DFT results

Al6PAs5 (space group Cm) was studied in PBEsol, where its polycrystalline longitudinal sound velocity equals 6.062 km s⁻¹, its S-wave velocity of the polycrystalline material equals 3.405 km s⁻¹ and its Debye temperature (elastic) equals 400.0 K.